Simulation summary

When BaO₆PoRaZr (R3, no. 146) is calculated with HSE, the total magnetic moment per atom is 0.00 μB/atom.

We ran r²SCAN on TaN (P-62m) and found that its E_f is -1.36 eV atom⁻¹. In the lab, TaN (phase not stated) shows a formation enthalpy of -58.2 kcal/mol (298 K).